Computed values

* a-InGaZnO4, O atom (bonded to 2 In, 1 Ga and 1 Zn at 2.03 to 2.24 Å), undefected host, quenched structure no. 6: r²SCAN with semicore states (remark: such values missed their lab check; a learned potential made the glass) C_Q (e²qQ/h) of ¹⁷O 4.24 MHz